Computed values

[optB88-vdW//rev-vdW-DF2] loss of one O atom from adsorbed HCOOH to the Ru(0001) surface, leaving CHOH* and O*, at a CH2CHCH2 precoverage of 2.9 per nm², in-plane cell area 1.02 nm² (remark: the same calculation in rev-vdW-DF2 missed its lab check on clean surfaces' barriers; any barrier to entering the layer is left out): apparent activation barrier, referenced to the gas-phase reactant = -0.17 eV
[r2SCAN on r2SCAN+rVV10 geometries] vacuum-separated ZrO2 (111) slab containing 5 cation planes and constructed from the non-centrosymmetric orthorhombic structure (space group Pca2_1), polar direction c, surface excess of 4 O per 46 Å² on each side, as peroxo species (remark: not checked against measurements): E_vac(P+ face) − E_vac(P− face) = -1.09 eV
[RPBE on r2SCAN geometries] orthorhombic TiSi2 [Cmcm], Pt_i (remark: not checked against measurements): dissolution energy of Pt, referenced to bulk Pt = 1.11 eV
[DFT-r2SCAN] diffusion of Si along a Σ9 (114)[1-10] symmetrical tilt grain boundary in body-centred cubic Mo (remark: this method missed its lab check): activation enthalpy of diffusion in the [1-10] direction, including any defect formation enthalpy = 2.19 eV, activation enthalpy of diffusion in the [22-1] direction, including any defect formation enthalpy = 4.02 eV
[ωB97M-V/SMD//B3LYP-D4] the aqueous cleavage of the Cd-S bond of Cd(OH)(H2O)2-SH (a cluster model of CdS) by HBr, 3 further explicit waters, etchant at 1 mol/L, its parts already together, a path on which the metal first binds the new group (remark: this method missed its lab check; includes the metal's uptake of water; the metal may hold too few waters): Gibbs free energy of association of the separated reactants into the reactant complex at 25 °C = -72.6 kJ mol⁻¹, Gibbs free energy change at 25 °C from the separated reactants to transition state 1 (Cd-Br bond-forming step) = -67.2 kJ mol⁻¹, G_rel of the intermediate after coordination of a new non-water ligand to the metal and before bond cleavage (25 °C, reference: separated reactants) = -91.5 kJ mol⁻¹, ΔG_TS2 relative to the free reactants (Cd-S breaking, T = 25 °C) = -37.2 kJ mol⁻¹, relative free energy of the product complex (PC) at 25 °C, with the sum of the isolated reactants set to zero = -50.3 kJ mol⁻¹
[DFT-r2SCAN] polar orthorhombic (Pca21) Hf0.75Zr0.25O2 with Y on 12.5% of the cation sites and compensating vacancies on 3.12% of the O sites, stress-free, one quasi-random Hf21Zr7Y4O62 cell, uniform polarization reversal through the tetragonal structure (remark: not checked against measurements): transition-state energy for polarization switching, relative to the initial polar state = 37.3 meV per formula unit, reaction energy of polarization switching, E_final − E_initial, without dopant rearrangement = 32.8 meV per formula unit, ferroelectric polarization Ps along c, half of the total reversal 2P_s = 36.3 μC/cm²
[DD-PBE0 on HSE06 geometries] 4H-SiC, Cl_C-N_C complex, 4H polytype, charge +1, spin 1/2, on the hexagonal site of C and the hexagonal site of C, about C1 symmetry, nucleus: Cl with 3 Si at 2.21 to 2.43 Å, part of the defect, 2.43 Å from the atom with the most spin (remark: the isotropic part lacks core polarization): a_iso(³⁵Cl) = 50.9 MHz, anisotropic ³⁵Cl hyperfine parameter b (A∥ = a + 2b) = 1.97 MHz
[DFT-HSE06] α-quartz SiO2, C_Si-V_O complex, total magnetic moment 1 μB for q = -1 and 0 μB for q = -2 (remark: it has rearranged away from the named sites; such energies were too low in their lab check): E_opt (vertical), electron photoionization to the conduction band from charge -2 = 1.65 eV, vertical photoluminescence energy for hole capture at charge -2 = 6.18 eV
[DFT-r2SCAN] sinoite (Si2N2O), F_O-F_O complex, lowest-energy structure taken separately for each charge (remark: the pair may not be bound; its two charges lie on unlike sites or axes; not checked against measurements): (-2/0) thermodynamic transition level above the valence band edge = 3.76 eV, pressure coefficient of the (0/-2) transition level relative to the valence band maximum = -8 meV/GPa, ∂(E_CBM − ε(0/-2))/∂P = 74 meV/GPa
[harmonic transition-state theory on RPBE//rev-vdW-DF2] reaction SiH3N(CH3)2* → N(CH3)2* + SiH3* on Co/Si-terminated CoSi(100) precovered with 3.4 N(CH3)2 per nm², in-plane cell area 1.17 nm² (remark: the barrier may be too high, as the path starts above the reactants' lowest state; may be too fast, as any rise to the separated fragments isn't counted): base-10 logarithm of the reaction probability per incident gas molecule at 300 °C, if not blocked by the layer = -27.7
[r2SCAN on HSE06 geometries] GaN, In_Ga-V_Ga complex, charge -2, spin 1/2, about Cs symmetry, nucleus: Ga with 4 N at 1.85 to 1.99 Å, 3.84 Å from the atom with the most spin, mean of 2 alike (remark: the isotropic part lacks core polarization; in a test radical the isotropic part was over 25% off the all-electron value): Fermi contact term for ⁶⁹Ga = -12.3 MHz, b(⁶⁹Ga) (axial hf term, A∥ = a + 2b) = 0.30 MHz
[HSE06 on r2SCAN geometries] amorphous In-Ga-O with In:Ga = 2:1, O atom (bonded to 4 In; 3.34 Å from the defect) at interstitial H (charge +1; as a hydroxyl; nearest metals In at 2.5 Å, Ga at 2.6 Å, In at 2.6 Å, Ga at 2.8 Å and In at 2.8 Å) (remark: such values missed their lab check; a learned potential made the glass): C_Q (e²qQ/h) of ¹⁷O = 2.88 MHz